Task: estimate the ωB97M-V/SMD//B3LYP-D4 result for the first transition state in the aqueous cleavage of the Al-As bond of AlCl2(H2O)-AsH2 (a cluster model of AlAs) by acid hydrolysis with H3O⁺ (3 further explicit waters, etchant at 1 mol/L, hydrolysis; at this point: H transfer).
Answer: Al-As Wiberg bond order (bond to the leaving group) 0.75, partial charge on the central Al from IAO population analysis 1.05 e and q_IAO(leaving As) 0.02 e